Computed values

r2SCAN gives Sr₇H₁₂Br₂ in P-6, hexagonal a high-frequency relative permittivity of 3.77, a minimum optical phonon frequency at q = 0 of 69 cm^-1, a highest zone-centre phonon wavenumber with the longitudinal-optical (LO) correction of 1067 cm^-1 and a mean polar phonon frequency of 186 cm^-1.
r2SCAN+rVV10 gives Rb₂TeS₄ in C2/m, monoclinic a density ρ of 3.52 g/cm³, a formation energy ΔE_cp relative to the most competing phases of 0 meV per atom and an E_coh of 3.11 eV atom⁻¹.
r2SCAN predicts that ZrReBe in Pnma, orthorhombic has a width of the energy window where the principal components of Re ε differ in sign of 0.00 eV, a chroma in the L*a*b* color space of 4, a L* value of 81, an a* (CIE 1976 L*a*b*) of -2, a b* (yellowness/blueness) of 3 and a smallest eigenvalue of the plasma frequency tensor of 2.34 eV.
r2SCAN+rVV10 gives ScBi3 in R-3m a magnetic moment of 0.00 μB/atom.
PET-MAD, harmonic (on a structure that the potential relaxed and DFT didn't) predicts that RbAgCd₃Te₄ in Cm, monoclinic (element: Rb) has a minimum optical mode frequency at Γ from a machine-learning force field (MLFF, imaginary modes negative) of 5 cm^-1, a highest zone-centre mode wavenumber from an ML force field neglecting LO/TO splitting of 169 cm^-1, a lowest vibrational wavenumber among modes that double the unit cell (machine-learned force field, negative when imaginary) of -10 cm^-1, an imaginary soft-mode frequency from an ML potential (most negative value, 0 if none) of -10 cm^-1 and a highest phonon frequency from a machine-learned interatomic potential of 177 cm^-1.
HSE06 gives Sr₂GaH₇ in P4₂/m, tetragonal a computed smallest direct band-gap energy E_g,dir of 3.12 eV.
r2SCAN gives BaMg₂Cu₂ in I4/mmm, tetragonal a density ρ of 4.41 g/cm³, a formation energy ΔE_cp relative to the most competing phases of 100 meV per atom, an E_coh of 2.65 eV atom⁻¹ and a density of states at the Fermi energy of 0.52 per eV per atom.
r2SCAN gives KLiI₂ in Pna2₁, orthorhombic an E_form of -1.52 eV atom⁻¹.
r2SCAN gives LiTb₃SnTe₃ in Pm-3m, cubic an E_form of -1.43 eV atom⁻¹.
optB86b-vdW predicts that Bi₂Po₂Te in R-3m, rhombohedral has an E_form of -0.14 eV atom⁻¹.
r2SCAN with independent particles and HSE06's gap, at 532 nm gives LiTeF₅ in C2, monoclinic (gap: HSE06, wavelength: 532, thickness: 500) a real part of the complex refractive index at 532 nm of 1.60 and a birefringence at a wavelength of 532 nm of 0.092.
phonons alone in r2SCAN, at 300 K gives LaNiAl₄ in Cmcm, orthorhombic a r2SCAN electron mean free path at 300 K of 8.7 nm.
r2SCAN gives La₂PtH₄ in I4/mmm, tetragonal a density ρ of 8.01 g/cm³, a formation energy ΔE_cp relative to the most competing phases of 44 meV per atom, an E_coh of 4.03 eV atom⁻¹ and a density of states at the Fermi energy of 0.47 per eV per atom.
r2SCAN+rVV10 gives CaHgCl₄ in P-1, triclinic an E_form of -1.78 eV atom⁻¹.
Experiment gives ZrFe2 (Fd-3m) a density of 7614 kg/m³ (C15 Laves, polycrystal, theoretical density from lattice constant, XRD). r2SCAN gives C15 ZrFe₂ in Fd-3m, cubic a density ρ of 7.53 g/cm³, a formation energy ΔE_cp relative to the most competing phases of -86 meV per atom, an E_coh of 5.21 eV atom⁻¹ and a density of states at the Fermi energy of 0.60 per eV per atom.
r2SCAN, of the electrons alone, at long wavelengths predicts that Hf2SiO6 in P312 has a refraction index of 2.049 and a birefringence δ of 0.064.